DFT results

| Formula | System | Theory | ∫(ρ↑ − ρ↓) dV over the atom's Voronoi cell [electrons] |
|---|---|---|---|
| monoclinic HfO2 | Ti_Hf–F_O complex, charge 0, spin 1/2, on the O site with 3 Hf at a mean 2.08 Å, about C1 symmetry, nucleus: Hf with 7 O at 2.06 to 2.26 Å, 3.33 Å from the atom with the most spin | HSE06 | 0.001 |